Simulation summary

Task: estimate the ωB97M-V/SMD//B3LYP-D4 with no outer waters result for aqueous [Ca(C2HO4)(H2O)6]⁺ (dodecahedral, singlet, ligand bound by 2 carboxyl O, protonated at carboxyl O; ligand, in any protonation state: oxalate).
Answer: ε_HOMO -10.271 eV, E(LUMO) (may correspond to a diffuse state) 0.408 eV, continuum-model energy of solvation -404.0 kJ/mol and dipole moment in the center-of-mass frame 20.44 D

Task: estimate the ωB97M-V/SMD//B3LYP-D4 with no outer waters result for aqueous [La(H2PO4)2(H2O)7]⁺ (tricapped trigonal prismatic, singlet, ligand bound by 2 phosphoryl O, protonated at phosphoryl O ×4; ligand, in any protonation state: phosphate).
Answer: ε_HOMO -10.508 eV, E(LUMO) (may correspond to a diffuse state) 0.336 eV, continuum-model energy of solvation -511.7 kJ/mol and dipole moment in the center-of-mass frame 24.85 D